Formula; Space group; Case; Theory; Remark; Result; measured
monoclinic Ga2SeS; Pm; -; HSE12s; doubtful; electron effective mass 0.41 electron masses; -
rhombohedral CaIr2RhAl4; R-3m; -; PBEsol+DMFT; -; "largest lasting moment of a d shell in the paramagnet 0.020 μB; largest instantaneous moment of a d shell 1.103 μB; mass enhancement of the quasiparticles 1.012"; -
tetragonal ScNi2Zn(110) surface; P4/mmm; 4.4 Å film; DFT-HSE06; -; work function 3.89 eV; -
tetragonal In3GaP4; P-4m2; germanium atom occupying a gallium lattice site, 1 in 4; MACE-MPA-0+D3(BJ) (machine-learned potential); -; substitution energy 1.24 eV; -
orthorhombic HfSnS3Se(110) surface; Imm2; 10.4 Å film; TASK; -; ionization energy 6.28 eV; -
GdCu4In; F-43m; Hf substituting for Gd, 1 in 4; PBEsol+SOC; doubtful; "net spin moment of the cell 21.05 μB; largest spin moment on one atom 6.756 μB; largest orbital moment on one atom, in size 0.047 μB"; -
rhombohedral Ta3In2Se6(10-11) surface; R32; 15.1 Å film; DFT-HSE06; -; density of states within about 0.2 eV of the Fermi level 0.237 states/eV per atom; -
triclinic NiAu5In4; P-1; silver atom occupying an indium lattice site (next to 4 Au and 2 Ni), 1 in 12; DFT-PBEsol; doubtful; substitution energy 0.94 eV; -
orthorhombic HfTiO4; Pnc2; -; DFT-PBEsol; -; "calculated widest gap near the Fermi level 3.195 eV; calculated gap between filled and empty levels 3.195 eV"; HfTiO4 (orthorhombic, Pbcn): optical gap = 3.42 eV (film, as deposited, indirect allowed transition, XPS Hf:Ti 0.48:0.52, optical absorption)
WMo2Se3Te3; -; sheet; DFT-PBEsol; -; "calculated widest gap near the Fermi level 1.382 eV; calculated gap between filled and empty levels 1.382 eV"; -
Hf5AlPb2; -; (101)-oriented film, about 7 Å thick, with Sn for the outermost Pb; DFT-PBEsol; -; density of states within about 0.2 eV of the Fermi level 0.938 states/eV per atom; -
trigonal PtNi2Cu3; P3m1; -; EAM (force field); without LO-TO splitting; highest zone-center phonon 287 cm⁻¹; -
hexagonal Y2TeSe; P63/mmc; neutral yttrium self-interstitial, 32-atom cell; DFT-r2SCAN; -; largest shift of a host atom 0.328 Å; -
tetragonal Cd4ZnS5; I-4; arsenic atom occupying a sulfur lattice site (next to 4 Cd), 1 in 15; vdW-DF; -; "calculated widest gap near the Fermi level 0.938 eV; calculated gap between filled and empty levels 0.000 eV"; -
VGe2; I4/mmm; -; DFT-r2SCAN; -; volume 14.5 Å³ per atom; -
scheelite SrWO4; I41/a; lutetium atom occupying a strontium lattice site, 25% Lu; DFT (LDA); doubtful: the moment doesn't fit the electron count, so bands are partly filled on this k-mesh; "calculated widest gap near the Fermi level 3.715 eV; calculated gap between filled and empty levels 0.000 eV"; -